According to r²SCAN ΔSCF, an In atom (neighbours O at 2.06, 2.06, 2.12, 2.19 and 2.22 Å; nearest metal Zn at 3.00 Å; 2.7 Å from the defect) at interstitial H (charge +1; as a hydroxyl; nearest metals In at 2.6 Å, In at 2.7 Å, Zn at 2.9 Å, In at 3.2 Å and In at 3.3 Å) in amorphous phase of In-Ga-Zn-O with 4:2:3 cation stoichiometry (remark: not checked against measurements; a learned potential made the glass; without the cell's charged background, about 0.2 eV higher per unit of positive charge) has a core-level In 3d binding-energy shift (relative to its element's mean in the defect-free film) of 0.38 eV.
At the optB86b-vdW on r²SCAN geometries level, diffusion of Ta-site Cu via Ta vacancies in Ta₄N₃ in #139 (an ordered alloy) (remark: not checked against measurements) shows a solute-vacancy binding energy (positive if they attract) of 0.32 eV.
At the r2SCAN meta-GGA level, an In atom (bonded to 5 O; 3.35 Å from the defect) at an O vacancy holding one H (charge +1; as H on metal; the missing O was bonded to 2 In and 2 Zn; nearest metals In at 1.9 Å, In at 2.4 Å, Zn at 2.8 Å, Zn at 2.8 Å and Zn at 3.0 Å) in a-InGaZnO₄ cooled at a rate of 270 × 10¹² K/s (remark: not checked against measurements; a learned potential made the glass; without the cell's charged background, about 0.2 eV higher per unit of positive charge; with the core hole its sign may differ) shows an initial-state In 1s binding-energy shift (relative to its element's mean in the defect-free film) of 0.14 eV and an initial-state In 1s binding-energy shift (relative to the same atom without the defect) of 0.01 eV.
At the DD-r²SCAN level, a Fe_Ge center in alpha-Ge (net spin 5 μB at charge -1 and 4 μB at charge -2) (remark: such values missed their lab check) shows a relaxation energy (charge -1, from the geometry of charge -2) of 0.05 eV, a Huang Rhys factor (charge -1, from the geometry of charge -2) of 2.4, an effective phonon energy (charge -1, along the -1/-2 configuration coordinate) of 19 meV, a relaxation energy (charge -2, from the geometry of charge -1) of 0.05 eV, a Huang Rhys factor (charge -2, from the geometry of charge -1) of 2.4 and an effective phonon energy (charge -2, along the -1/-2 configuration coordinate) of 19 meV.
According to r2SCAN meta-GGA, substitutional S on Ni sites at the (011) twin boundary of MnP-type NiSi (one solute atom per 0.66 nm²) (remark: not checked against measurements) has a segregation energy from a substitutional site in bulk NiSi (negative if bound) (most stable site) of -0.33 eV.
At the optB88-vdW//rev-vdW-DF2 level, the reaction CH3CHO* → CH3CO* + H* on Ir(111) (remark: not checked against measurements) shows a reaction energy (each species adsorbed separately) of -0.82 eV.
According to HSE06 ΔSCF, a Si atom (bonded to 1 H at 1.50 Å, 1 O at 1.74 Å and 3 Si at 2.39 to 2.50 Å; bonded to the added H; 0.8 Å into the Si from the interface) at interstitial H (charge -1; at the interface) in a stack of SiO2 on Si(001) (model 2) (remark: atoms' shifts narrowly missed their lab check; one small model of the interface; the frozen core made Si's shifts 12% too large in test molecules) has a core-level Si 2p binding-energy shift (relative to the mean line inside the Si without the defect) of 0.13 eV.
According to HSE06 hybrid DFT, TiSnSb in Fddd (r2SCAN structure, axes a < b < c) has a product ρλ of resistivity and mean free path (constant mean free path, along a) of 20.1 ×10⁻¹⁶ Ω m², a product ρλ of resistivity and mean free path (constant mean free path, along b) of 18.5 ×10⁻¹⁶ Ω m², a product ρλ of resistivity and mean free path (constant mean free path, along c) of 28.4 ×10⁻¹⁶ Ω m² and a product ρλ of resistivity and mean free path (constant mean free path, from the conductivity's mean over directions) of 21.6 ×10⁻¹⁶ Ω m².
At the r2SCAN meta-GGA level, a Mg_Zn-Hᵢ pair in wurtzite ZnO (charge +1) shows a Bader charge of O (mean over 2 atoms 3.5 Å from the defect's centre) of -1.27 e, a Bader charge of O (mean over 2 atoms 4.0 Å from the defect's centre) of -1.27 e, a Bader charge of Zn (mean over 2 atoms 4.2 Å from the defect's centre) of 1.27 e, a Bader charge of Zn (one atom 4.8 Å from the defect's centre) of 1.26 e, a Bader charge of O (one atom 5.1 Å from the defect's centre) of -1.30 e and a Bader charge of Zn (mean over 2 atoms 5.3 Å from the defect's centre) of 1.26 e.
According to r²SCAN+rVV10, sphalerite-structure Al₀.₇₅Sc₀.₂₅N:Lu (4.17 at.% of cations) (stress-free, one quasi-random Al34Sc12Lu2N48 cell) has a volume per cation site of 23.09 Å³.
At the r²SCAN with spin–orbit coupling + Boltzmann transport with a constant mean free path level, shandite-type Rh₃Pb₂Se₂ (r2SCAN structure) (remark: the same calculation in r2SCAN missed its lab check; the mean Hall coefficient's sign depends on the scattering that is assumed) shows an ordinary weak-field Hall coefficient at 295 K (negative if electron-like) (field along a) of -3.16 ×10⁻¹⁰ m³/C, an ordinary weak-field Hall coefficient at 295 K (negative if electron-like) (field along c) of 0.480 ×10⁻¹⁰ m³/C and an ordinary weak-field Hall coefficient at 295 K (negative if electron-like) (averaged over directions) of -1.95 ×10⁻¹⁰ m³/C.
According to PBE0-D3(BJ)//ωB97X-D3(BJ), the dissociation of an isolated WI₆ molecule into WI₅ and I⁻ upon capture of a free electron (remark: not checked against measurements; the neutral has a lower form) has a thermochemical threshold energy at 0 K of -2.14 eV.